DFT results

a-InGaZnO4 model prepared by cooling at 270 K/ps, Ga atom (bonded to 4 O; 2.71 Å from the defect) at interstitial H (charge +1; as a hydroxyl; nearest metals Ga at 2.5 Å, Ga at 2.6 Å, Ga at 2.7 Å, In at 2.8 Å and Zn at 2.8 Å) by LAK on r²SCAN geometries (remark: such values missed their lab check; a learned potential made the glass) => C_Q(⁷¹Ga) 19.6 MHz
amorphous In-Ga oxide (In:Ga = 2:1), Ga atom (bonded to 4 O; 3.02 Å from the defect) at interstitial H (charge +1; as a hydroxyl; nearest metals Ga at 2.4 Å, In at 2.7 Å, Ga at 2.8 Å, Ga at 3.0 Å and In at 3.2 Å) by r2SCAN (remark: such values missed their lab check; a learned potential made the glass) => C_Q(⁷¹Ga) 10.3 MHz, quadrupolar asymmetry 0.82
amorphous In-Ga oxide (In:Ga = 1:5), Ga atom (bonded to 4 O; 3.29 Å from the defect) at interstitial H (charge -1; as H on metal; nearest metals Ga at 1.6 Å, Ga at 2.6 Å, Ga at 3.1 Å, Ga at 3.2 Å and Ga at 3.3 Å) by r2SCAN (remark: such values missed their lab check; a learned potential made the glass; usually not the lowest form at this charge) => C_Q(⁷¹Ga) -18.3 MHz, quadrupolar asymmetry 0.67
amorphous form of Ga2O3, Ga atom (bonded to 4 O; to 5 O without the defect; 3.24 Å from the defect) at interstitial H (charge -1; as a hydroxyl; nearest metals Ga at 2.4 Å, Ga at 2.4 Å, Ga at 2.5 Å, Ga at 2.8 Å and Ga at 3.2 Å) by r2SCAN (remark: such values missed their lab check; a learned potential made the glass; metals trap two of the electrons, and in HSE06 such forms are almost never as stable as charge +1; includes a lasting rearrangement of the glass; the sign means little, as η is near 1) => C_Q(⁷¹Ga) 19.3 MHz, quadrupolar asymmetry 0.92
amorphous In-Ga-Zn oxide (In:Ga:Zn = 1:1:4), Ga atom (bonded to 4 O; 3.86 Å from the defect) at interstitial H (charge -1; as H on metal; nearest metals Zn at 1.6 Å, Zn at 1.9 Å, Zn at 2.6 Å, Zn at 2.8 Å and Zn at 2.9 Å) by HSE06 on r²SCAN geometries (remark: such values missed their lab check; a learned potential made the glass; usually not the lowest form at this charge; includes a lasting rearrangement of the glass) => C_Q(⁷¹Ga) -22.5 MHz
amorphous Ga-Zn oxide (Ga:Zn = 1:1), Ga atom (bonded to 4 O at 1.84 to 1.89 Å) (the lower in coupling of 2 such), defect-free, quenched sample 2 by r²SCAN with semicore states (remark: such values missed their lab check; a learned potential made the glass) => C_Q(⁷¹Ga) -18.2 MHz
amorphous Ga-Zn-O with Ga:Zn = 5:1, Ga atom (bonded to 4 O; 3.57 Å from the defect) at interstitial H (charge -1; as H on metal; nearest metals Ga at 1.6 Å, Ga at 2.1 Å, Ga at 3.0 Å, Ga at 3.1 Å and Zn at 3.3 Å) by LAK on r²SCAN geometries (remark: such values missed their lab check; a learned potential made the glass; usually not the lowest form at this charge; includes a lasting rearrangement of the glass) => C_Q(⁷¹Ga) 15.2 MHz
amorphous In-Ga oxide (In:Ga = 1:1), Ga atom (bonded to 4 O; 3.60 Å from the defect) at an O vacancy holding one H (charge -1; as H on metal; the missing O was bonded to 3 In and 1 Ga; nearest metals In at 2.0 Å, Ga at 2.1 Å, In at 2.2 Å, In at 2.4 Å and Ga at 3.2 Å) by r2SCAN (remark: such values missed their lab check; a learned potential made the glass; it may ionize in a larger cell; metals trap two of the electrons, and in HSE06 such forms are almost never as stable as charge +1) => C_Q(⁷¹Ga) 18.4 MHz, quadrupolar asymmetry 0.28
a-InGaZnO (In:Ga:Zn = 1:4:1), Ga atom (bonded to 4 O and 1 H; to 4 O without the defect; 2.19 Å from the defect) at interstitial H (charge -1; as H on metal; nearest metals Ga at 1.6 Å, Ga at 2.2 Å, Ga at 3.2 Å, Ga at 3.3 Å and In at 3.4 Å) by r2SCAN (remark: such values missed their lab check; a learned potential made the glass; usually not the lowest form at this charge; includes a lasting rearrangement of the glass) => C_Q(⁷¹Ga) -21.3 MHz, quadrupolar asymmetry 0.87